* α-cristobalite SiO2(101) with 4.9 single silanols per nm², reaction O-WF5* + N2H4 → O-WF4(NHNH2)* + HF (co-reactant's ligand exchange; following O-H* + WF6 → O-WF5* + HF; the grafted W is bonded to one O of the surface), 1.63 nm² cell: rev-vdW-DF2//r2SCAN+rVV10 (remark: r2SCAN+rVV10 missed its lab check on barriers; a higher saddle may lie on the way; a lower path may exist) forward reaction barrier from the adsorbed state 1.35 eV, transition-state energy relative to the separated reactants 0.42 eV, reverse reaction barrier relative to the adsorbed product state 0.32 eV